Calculated properties

tetragonal Y3Zn2In in P4/mmm by r²SCAN → d ln μ/d ln V of the magnetic moment μ -2.91, bulk modulus B 64.0 GPa
tetragonal NiPd4CuGa2 in P4/mmm by r²SCAN → d ln μ/d ln V of the magnetic moment μ 7.16, bulk modulus B 175 GPa
Mn2Al5 in P63/mmc by r²SCAN → d ln μ/d ln V of the magnetic moment μ 1.47, bulk modulus B 103 GPa
hexagonal Ti2RuAl3 in P63/mmc by r²SCAN → d ln μ/d ln V of the magnetic moment μ 2.44, bulk modulus B 149 GPa
tetragonal FeCo2Ir in P4/mmm by r²SCAN → d ln μ/d ln V of the magnetic moment μ 0.39, bulk modulus B 227 GPa
rhombohedral SrSc3(BO3)4 in R32 by r²SCAN → d ln μ/d ln V of the magnetic moment μ 0.22, bulk modulus B 131 GPa
orthorhombic Sc7Sb2Te2 in Imm2 by r²SCAN → d ln μ/d ln V of the magnetic moment μ 1.55, bulk modulus B 72.6 GPa
monoclinic Ba6CuIn2N in C2/m by r²SCAN → d ln μ/d ln V of the magnetic moment μ 1.76, bulk modulus B 22.8 GPa
tetragonal Sc5InGa4 in P4/mmm by r²SCAN → d ln μ/d ln V of the magnetic moment μ 2.26, bulk modulus B 79.4 GPa
hexagonal EuZnGe in P63/mmc by r²SCAN → d ln μ/d ln V of the magnetic moment μ 0.02, bulk modulus B 53.0 GPa
orthorhombic Y3CuZn in Cmcm by r²SCAN → d ln μ/d ln V of the magnetic moment μ -0.40, bulk modulus B 59.3 GPa
trigonal SrScIrO6 in P312 by r²SCAN → d ln μ/d ln V of the magnetic moment μ 0.01, bulk modulus B 84.0 GPa
tetragonal Hf2FeNi9 in P4/mmm by r²SCAN → d ln μ/d ln V of the magnetic moment μ 0.55, bulk modulus B 201 GPa
MnCoP2 in Pmc21 by r²SCAN → d ln μ/d ln V of the magnetic moment μ 3.06, bulk modulus B 159 GPa
hexagonal Sc6MnP2 in P-62m by r²SCAN → d ln μ/d ln V of the magnetic moment μ 1.07, bulk modulus B 77.4 GPa
tetragonal Ta4CoSi in I422 by r²SCAN → d ln μ/d ln V of the magnetic moment μ 10.7, bulk modulus B 227 GPa